{"compound": "Zn/Ni(100) (single adatom)", "method": "RPBE", "minimum adatom–Ni distance in the ground-state adsorption geometry [Å]": 2.48, "height above the topmost atom of the clean surface at the most stable adsorption site [Å]": 1.72, "net Bader charge at the lowest-energy adsorption site [e]": 0.19, "abs(μ_spin) on the adatom (Hirshfeld, lowest site) [Bohr magnetons]": 0.04}